We ran r2SCAN on CaGa2PdPt [I-4m2] and found that its density of states within about 0.4 eV of the Fermi energy is 0.456 states/eV per atom.
We ran r2SCAN on substitutional As on the Si site (site 2 of 4) in Si2Sn [P2/m] (1 out of 16) and found that its theoretical HOMO-LUMO energy gap ΔEHL is 0.000 eV.
When the (110) surface plane of GaSc2Te [Cmcm] (thickness t = 8.0 Å) is calculated with MS0, the theoretical bandgap is 0.00 eV.
When substitutional Hg on the Ga site in Au2GaSr5 [Fmmm] (1 out of 4) is calculated with LDA, the density of states within about 0.4 eV of the Fermi energy is 0.792 states/eV per atom.
We ran r2SCAN+D3(BJ) on a free-standing 2D crystal of ordered HfS0.5Te1.5 [C2/m] (number of layers: 3) and found that its electron work function is 4.84 eV.
When SrZn2InGa [I4mm] is calculated with r2SCAN, the a is 4.423 angstrom, the cell length c is 11.29 angstrom, the crystal density is 6.058 g/cm^3, the ⟨dNN⟩ is 2.766 angstrom and the shortest nearest-neighbor distance is 2.569 angstrom.
When BrCsI [Cm] is calculated with r2SCAN, the GH is 1.96 GPa, the VRH-averaged elastic modulus E is 5.43 GPa, the CsBr2–CsI2 mixing energy (C2/m endmembers as reference) is -4.672 meV/atom, the VRH Poisson's ratio is 0.387, the aggregate compressional wave velocity VP is 1.735 km/s and the polycrystalline shear wave velocity is 0.745 km/s.
When substitutional Ir on the Co site in CoLa4Mg [F-43m] (1 out of 4) is calculated with LAK, the density of states within about 0.4 eV of the Fermi energy is 0.945 states/eV per atom.